According to rev-vdW-DF2, the band of the Al-O stretch of OH bonded to two Al (mixed with the motion of the slab's own bonds; one mode per cell) at the reacting site after the step O-H* + SiMe2(NMe2)2 → O-SiMe2(NMe2)* + HNMe2 on hydroxyl-covered (0001) face of alpha-Al2O3 with 15.3 bridged OH groups/nm² (cell area 1.4 nm²) (remark: not checked against measurements; the product may have lower forms; less sure, as it couples to atoms that were held) has an infrared intensity I⊥ (per cell, field perpendicular to the surface plane) of 24 km/mol.
At the PBEsol level, the band of the symmetric stretch of H bonded to Ge and Si (one mode per cell) at the reacting site after the step Ge2H6(g) → Ge2H5* + H* (at neighbouring atoms of two dimers in one row (bare Si and bare Si)) on clean Si(001)-2×1 (2.4 nm² cell) (remark: not checked against measurements; the product may have lower forms; rough, from few k-points) shows an integrated IR absorption intensity per cell, summed over both in-plane polarisations of 80 km/mol.
At the r2SCAN+rVV10 level, the band of the Si-O stretch of OH bonded to Si (mixed with the motion of the slab's own bonds; 2 modes per cell) at the reacting site after the step O-H* + Si(nPr)(OMe)3 → O-Si(nPr)(OMe)2* + MeOH on amorphous SiO2 with 4.1 OH per nm² (1.5 nm² cell) (remark: not checked against measurements; one small patch, and a learned potential made the glass; the product may have lower forms; less sure, as it couples to atoms that were held) shows an infrared intensity I⊥ (per cell, field perpendicular to the surface plane) of 96 km/mol.
At the PBEsol level, the band of the Si-H stretch of SiH bonded to two Ge and Si (one mode per cell) at the reacting site after the step GeH4(g) → GeH3* + H* (at the two atoms of one dimer (bare Si and bare Si)) on clean Si0.25Ge0.75(001)-2×1 (cell area 2.5 nm²) (remark: not checked against measurements; the product may have lower forms; rough, from few k-points) shows an integrated IR absorption intensity per cell, summed over both in-plane polarisations of 43 km/mol.
According to rev-vdW-DF2, the band of the bend of OH bonded to two Hf (the lower in wavenumber of 2 such; one mode per cell) at the reacting site before the step OH* + CF3COOH → O2CCF3* + H2O on hydroxylated monoclinic HfO2(-111) with terminal and bridging OH densities of 2.3 and 2.3 nm⁻² respectively (cell area 1.3 nm²) (remark: not checked against measurements) has an infrared intensity I⊥ (per cell, field perpendicular to the surface plane) of 29 km/mol.
At the PBEsol level, the band of the rock of CH3 bonded to C (mixed with the rock of CH2 bonded to C and N; the 3rd highest in wavenumber of 4 such; one mode per cell) at the reacting site after the step Ge-H* + Hf(NEtMe)4 → Ge-Hf(NEtMe)3* + HNEtMe on H-passivated Ge(100)-2×1 surface made up of H–Ge–Ge–H dimers (cell area 1.3 nm²) (remark: not checked against measurements; the product may have lower forms; rough, from few k-points) shows an integrated IR absorption intensity per cell, summed over both in-plane polarisations of 3.4 km/mol.
According to PBEsol, the band of the wag of NH2 bonded to Al and Hf (mixed with the twist of NH2 bonded to Al and Hf; one mode per cell) at the reacting site after the step N-H* + Hf(NMe2)4 → N-Hf(NMe2)3* + HNMe2 on AlN(10-10) fully covered with Al–NH2 and N–H groups (one adsorbate per top-layer Al or N) (cell area 0.9 nm²) (remark: not checked against measurements; the product may have lower forms; rough, from few k-points) has an integrated IR absorption intensity per cell, summed over both in-plane polarisations of 79 km/mol.
According to r2SCAN+rVV10, the band of the Si-F stretch of F bonded to Si (mixed with the Si-N stretch of NH bonded to two Si; motion of the slab's own bonds; the higher in wavenumber of 2 such; 2 modes per cell) on amorphous Si3N4 with 4.3 F and 4.3 NH per nm² (cell area 1.2 nm²) (remark: not checked against measurements; one small patch, and a learned potential made the glass) has an infrared intensity I⊥ (per cell, field perpendicular to the surface plane) of 130 km/mol.
According to PBEsol, the band of the As-S stretch of S bonded to As and two Ga (mixed with the symmetric Ga-S stretch of S bonded to As and two Ga; one mode per cell) on GaAs(100)-(2×2), ending in As-S pairs (cell area 1.3 nm²) (remark: not checked against measurements) has an infrared intensity I⊥ (per cell, field perpendicular to the surface plane) of 0.5 km/mol.